* orthorhombic Co3PtCu2 [No. 38]: OFR2 (remark: doubtful: it includes the strain energy of another functional's geometry) ΔE_f 0.04 eV/atom
* monoclinic VMoB2 [No. 9]: GAM (remark: doubtful: it includes the strain energy of another functional's geometry) ΔE_f -0.92 eV/atom
* hexagonal Mn4CdGaC2 [No. 187]: MACE-MPA-0 (machine-learned potential) ΔE_f -0.12 eV/atom
* tetragonal TlAgSe [No. 129]: LDA ΔE_f -0.17 eV/atom [expt.: TlAgSe (phase not stated): formation enthalpy = -75.8 kJ/mol (298 K, EMF)]
* orthorhombic MnIr2 [No. 63]: HSE06 (remark: not the ground state; doubtful: it includes the strain energy of another functional's geometry) ΔE_f 0.63 eV/atom
* trigonal SnGeSSe3 [No. 156]: SCAN (remark: doubtful: it includes the strain energy of another functional's geometry) ΔE_f -0.23 eV/atom
* rhombohedral ScGaB2O6 [No. 148]: r2SCAN ΔE_f -2.81 eV/atom
* orthorhombic Au2Cu [No. 65]: rMS-RPBEl (remark: doubtful: it includes the strain energy of another functional's geometry) ΔE_f -0.05 eV/atom
* hexagonal CoNiPd2 [No. 187]: MACE-MPA-0 (machine-learned potential) ΔE_f 0.09 eV/atom
* tetragonal Ba3ZnAs2O [No. 123]: SevenNet-l3i5 (machine-learned potential) ΔE_f -1.28 eV/atom
* HfTaWN3 [P3m1]: PET-OMAD-S (machine-learned potential) ΔE_f -0.98 eV/atom
* tetragonal Sc3CuO [No. 127]: r2SCAN ΔE_f -1.42 eV/atom
* rhombohedral Ca2Co3Au [No. 166]: vdW-DF-C09 (remark: doubtful: it includes the strain energy of another functional's geometry) ΔE_f -0.09 eV/atom
* K2NaUI6 [Fm-3m]: r2SCAN (remark: doubtful: it includes the strain energy of another functional's geometry) ΔE_f -1.50 eV/atom
* CdSc2HfO6 [P-6m2]: HSE06 (remark: doubtful: it includes the strain energy of another functional's geometry) ΔE_f -2.86 eV/atom
* trigonal Ag2CuIn3 [No. 156]: OFR2 (remark: doubtful: it includes the strain energy of another functional's geometry) ΔE_f 0.11 eV/atom
* tetragonal Ba4Hf3RuO12 [No. 123]: SevenNet-0 (machine-learned potential) ΔE_f -3.00 eV/atom
* tetragonal Ti8Fe6IrRh [No. 139]: r2SCAN (remark: doubtful) ΔE_f -0.42 eV/atom
* monoclinic Rh3Ni7 [No. 12]: PBEsol ΔE_f 0.05 eV/atom
* Mg2Ge2BiSb3 [C2]: HSE06 ΔE_f -0.09 eV/atom
* hexagonal ZrGe2 [No. 191]: rSCAN ΔE_f -0.10 eV/atom
* BaAgSeF [P4/nmm]: vdW-DF3-opt1 ΔE_f -2.16 eV/atom
* W2C [Pnma]: r2SCAN ΔE_f -0.01 eV/atom [expt.: W2C (phase not stated): formation enthalpy = -6.3 kcal/mol, or -0.0911 eV/atom (298 K, combustion calorimetry)]
* rhombohedral In5N2As2Sb [No. 160]: PBEsol ΔE_f 0.16 eV/atom